DFT results

1. trigonal TlNiInF₆ (P312, No. 149): r²SCAN G_VRH 13.51 GPa, Young's modulus E in the Hill approximation 36.44 GPa, stiffness matrix element C11 76.27 GPa, stiffness matrix element C12 45.68 GPa, stiffness matrix element C13 28.16 GPa, stiffness matrix element C33 38.98 GPa
2. tetragonal CuY₂PSe₂ (I4̄m2, No. 119): SevenNet-0 (machine-learned potential) (remark: doubtful: the cell is unstable against strain in DFT) G_VRH 9.83 GPa, Young's modulus E in the Hill approximation 27.76 GPa, stiffness matrix element C11 77.74 GPa, stiffness matrix element C12 37.35 GPa, stiffness matrix element C13 47.28 GPa, stiffness matrix element C33 58.22 GPa
3. orthorhombic H₅NCl₂ (Imm2, No. 44): PBEsol+D3 G_VRH 6.51 GPa, Young's modulus E in the Hill approximation 17.87 GPa, Poisson's ratio (Voigt–Reuss–Hill average) 0.373
4. tetragonal Cr₂NiPt₅ (I4/mmm, No. 139): PET-OMat-S (machine-learned potential) G_VRH 101.0 GPa, Young's modulus E in the Hill approximation 257.6 GPa, stiffness matrix element C11 351.3 GPa, stiffness matrix element C12 82.32 GPa, stiffness matrix element C13 142.3 GPa, stiffness matrix element C33 283.6 GPa
5. Zn3SeTe2 (Cc): Stillinger-Weber (force field) G_VRH 28.36 GPa, Young's modulus E in the Hill approximation 74.87 GPa, Poisson's ratio (Voigt–Reuss–Hill average) 0.320, longitudinal acoustic velocity (polycrystalline average) 4.393 km/s, isotropic aggregate VS 2.260 km/s, Debye temperature ΘD from the average sound velocity 252.9 K
6. monoclinic MgZnMo₂O₈ (P2, No. 3): CHGNet 0.3.0 (machine-learned potential) G_VRH 25.16 GPa, Young's modulus E in the Hill approximation 70.02 GPa, Poisson's ratio (Voigt–Reuss–Hill average) 0.391, longitudinal acoustic velocity (polycrystalline average) 5.332 km/s, isotropic aggregate VS 2.252 km/s, Debye temperature ΘD from the average sound velocity 336.6 K
7. orthorhombic Pt₂PbSn (Fdd2, No. 43): MACE-MPA-0 (machine-learned potential) G_VRH 31.76 GPa, Young's modulus E in the Hill approximation 86.24 GPa, Poisson's ratio (Voigt–Reuss–Hill average) 0.358, longitudinal acoustic velocity (polycrystalline average) 3.251 km/s, isotropic aggregate VS 1.530 km/s, Debye temperature ΘD from the average sound velocity 183.2 K
8. orthorhombic TaTiCo₁₀ (Pmmm, No. 47): SevenNet-0 (machine-learned potential) G_VRH 64.43 GPa, Young's modulus E in the Hill approximation 172.7 GPa, Poisson's ratio (Voigt–Reuss–Hill average) 0.340, longitudinal acoustic velocity (polycrystalline average) 5.192 km/s, isotropic aggregate VS 2.557 km/s, Debye temperature ΘD from the average sound velocity 378.8 K
9. trigonal SrIrRhO₆ (P3̄1m, No. 162): MACE-MPA-0 (machine-learned potential) G_VRH 28.66 GPa, Young's modulus E in the Hill approximation 76.42 GPa, highest zone-center phonon frequency of the computed cell 575.5 1/cm, ΔE relative to the P312 configuration 33.75 meV atom⁻¹, Poisson's ratio (Voigt–Reuss–Hill average) 0.333, longitudinal acoustic velocity (polycrystalline average) 4.339 km/s
10. monoclinic Hg₃AsI₃ (Pm, No. 6): GGA-PBEsol G_VRH 4.76 GPa, Young's modulus E in the Hill approximation 12.69 GPa, Poisson's ratio (Voigt–Reuss–Hill average) 0.334, longitudinal acoustic velocity (polycrystalline average) 1.666 km/s, isotropic aggregate VS 0.832 km/s
11. tetragonal Cr₄BC (P4/mbm, No. 127): PET-OMat-S (machine-learned potential) G_VRH 172.3 GPa, Young's modulus E in the Hill approximation 430.9 GPa, stiffness matrix element C11 543.0 GPa, stiffness matrix element C12 158.6 GPa, stiffness matrix element C13 176.5 GPa, stiffness matrix element C33 485.8 GPa
12. hexagonal BaBi (P6̄m2, No. 187): GGA-PBEsol G_VRH 13.52 GPa, Young's modulus E in the Hill approximation 34.98 GPa, stiffness matrix element C11 44.96 GPa, stiffness matrix element C12 27.64 GPa, stiffness matrix element C13 13.88 GPa, stiffness matrix element C33 53.89 GPa
13. V2MnRu3 (P4/mmm): PET-OMat-S (machine-learned potential) (remark: not the ground state) G_VRH 84.21 GPa, Young's modulus E in the Hill approximation 221.0 GPa, stiffness matrix element C11 311.0 GPa, stiffness matrix element C12 179.2 GPa, stiffness matrix element C13 143.3 GPa, stiffness matrix element C33 239.8 GPa
14. HfV2N (Cmmm): SevenNet-l3i5 (machine-learned potential) (remark: doubtful: the cell is unstable against strain in DFT) G_VRH 58.14 GPa, Young's modulus E in the Hill approximation 155.5 GPa, Poisson's ratio (Voigt–Reuss–Hill average) 0.337, longitudinal acoustic velocity (polycrystalline average) 5.080 km/s, isotropic aggregate VS 2.517 km/s, Debye temperature ΘD from the average sound velocity 354.8 K
15. Sn4C5 (C2/m): SevenNet-l3i5 (machine-learned potential) G_VRH 40.50 GPa, Young's modulus E in the Hill approximation 109.2 GPa, Poisson's ratio (Voigt–Reuss–Hill average) 0.348, longitudinal acoustic velocity (polycrystalline average) 5.121 km/s, isotropic aggregate VS 2.472 km/s, Debye temperature ΘD from the average sound velocity 336.2 K
16. monoclinic SrMg₃SiN₄ (Cm, No. 8): PET-OMat-S (machine-learned potential) G_VRH 75.62 GPa, Young's modulus E in the Hill approximation 184.3 GPa, Poisson's ratio (Voigt–Reuss–Hill average) 0.219, longitudinal acoustic velocity (polycrystalline average) 7.751 km/s, isotropic aggregate VS 4.651 km/s, Debye temperature ΘD from the average sound velocity 652.9 K